[r2SCAN meta-GGA] magnesium oxide, Na–Sc defect pair (Na_{Mg}–Sc_{Mg}), in its lowest form at each charge (remark: not checked against measurements): lowest eigenvalue of the elastic dipole tensor in charge state 0 (positive for lattice expansion) = 8.3 eV, intermediate principal elastic dipole component, charge 0 (sign convention: positive = expansive) = 8.5 eV, largest principal value of the elastic dipole tensor in charge state 0 (positive for lattice expansion) = 9.1 eV
[DD-RSH-CAM] t-zirconia, Al-on-Zr substitution: distance of the Al atom from the lattice site, charge +3 = 0.45 Å